{"compound": "Ga on Si's site near the interface of Si3N4 on the polar faces of GaN", "system": "1.7 Å into the amorphous Si3N4 from interface 1, the Ga face, (0001), of GaN against Si3N4, at a site bonded to 4 N", "method": "HSE06", "remark": "one site in one model; the glass itself may hold the carrier; this method missed its lab check; includes rebonding", "position of the vertical 0 → -1 level above the top of the valence band of GaN [eV]": 1.93, "E_relax after vertical transition (0 → -1) [eV]": 1.11, "ΔQ = (Σ mi ΔR_i²)^½ between charge states 0 and -1 [amu^½ Å]": 5.3}